DFT results

Calculations on tetragonal IrRh₂Ti (P4/mmm) with r2SCAN yield a n(Ti 3d) per atom summed over filled states of 2.8, a centre of gravity of the occupied Ti 3d states with respect to the Fermi energy of -2.44 eV, a n(Rh 4d) per atom summed over filled states of 8.2, a centre of gravity of the occupied Rh 4d states with respect to the Fermi energy of -2.92 eV, a n(Ir 5d) per atom summed over filled states of 7.9 and a centre of gravity of the occupied Ir 5d states with respect to the Fermi energy of -3.11 eV.
Calculations on triclinic Ir₇Ru₄Ni (P-1) with r2SCAN yield a n(Ni 3d) per atom summed over filled states of 8.8, a centre of gravity of the occupied Ni 3d states with respect to the Fermi energy of -2.04 eV, a n(Ru 4d) per atom summed over filled states of 7.2, a centre of gravity of the occupied Ru 4d states with respect to the Fermi energy of -3.33 eV, a n(Ir 5d) per atom summed over filled states of 7.8 and a centre of gravity of the occupied Ir 5d states with respect to the Fermi energy of -3.90 eV.
With r2SCAN+rVV10, we obtain for monoclinic AuRbSeS₂ (C2/c) a shortest Se–S distance of 2.26 Å, a shortest Au–S distance of 2.30 Å and a shortest Rb–S distance of 3.27 Å.
With r2SCAN, we obtain for monoclinic Ag₄Cu₂La₃ (C2/m) a G-modulus of 15.7 GPa, an elastic modulus of 43.6 GPa, a ν of 0.39, a calculated density of 7.65 g cm⁻³, an incompressibility K of 59.7 GPa and a universal anisotropy of 0.64.
With r2SCAN, we obtain for triclinic RhPd₃Ag₃O₈ (P-1) a saturation magnetisation μ_0M_s of 0.052 T and a Fermi-level spin polarization of 7 %.
With r2SCAN, we obtain for tetragonal K₂SbF₆ (P4₂/mnm) an energy offset ΔE to the next same-spin valence band of 0.00 eV.
With r2SCAN shifted to the HSE06 gap, we obtain for triclinic NbNaAs₂O₇ (P1) a RI (long-wavelength limit) of 1.89, a high-frequency dielectric constant of 3.59, an index of refraction n for 589 nm light of 1.94, a zero-frequency electronic birefringence Δn(0) of 0.136, a Δn at 589 nm of 0.160 and a Vd of 28.
With r2SCAN, we obtain for triclinic Au₃Ag₂ (P-1) an E_form of -0.06 eV atom⁻¹.
With r2SCAN+rVV10, we obtain for tetragonal PbFr₂I₂Cl₂ (I4/mmm) a barycentre of the filled part of the Cl 3p band referenced to the valence band edge Ev of -2.67 eV.
Calculations on tetragonal Zn₉Pd₂Sr (I4₁/amd) with r2SCAN yield a ρλ product along the least favorable axis of 16.6 ×10⁻¹⁶ Ω m².
Calculations on triclinic ZnRb₂P₂Se₆ (P-1) with r2SCAN+rVV10 yield an average Rb Bader charge of 0.83 e, an average Zn Bader charge of 0.79 e, an average P Bader charge of 0.42 e and an average Se Bader charge of -0.55 e.
With HSE06, we obtain for triclinic CuZn₄Te₄O₁₂Cl₂ (P-1) a calculated Eg of 3.78 eV.
With r2SCAN, we obtain for BaSr2In2 (P4/mbm) a partial DOS of Ba 5d states at EF per eV and Ba atom of 0.70, a partial DOS of Sr 4d states at EF per eV and Sr atom of 0.47, a partial DOS of In 5s states at EF per eV and In atom of 0.020 and a partial DOS of In 5p states at EF per eV and In atom of 0.84.
Calculations on LiRaGaF6 (P312) with r2SCAN shifted to the HSE06 gap yield a threshold energy for direct absorption of 1 per micrometer of 8.55 eV, a calculated absorption edge offset above Eg of 0.35 eV, a threshold energy for direct absorption of 10 per micrometer of 9.14 eV, a linear absorption coefficient (direct transitions, 589 nm) of 0.00 per μm and a η_max of an ideal 0.5 μm thick solar cell (direct transitions only) of 0.0 %.
Calculations on orthorhombic barium iridate (Cmcm) with r2SCAN yield a calculated Eg of 0.00 eV. When BaIrO3 (9R, C2/m) is measured, the optical gap is 0.15 eV (single crystal, approximate, gap opening below the 180 K magnetic transition).
Calculations on NiPd2Te2 (Ibam) with r2SCAN yield an average Bader volume per Ni atom of 11.8 Å³, an average Bader volume per Pd atom of 17.6 Å³ and an average Bader volume per Te atom of 23.1 Å³.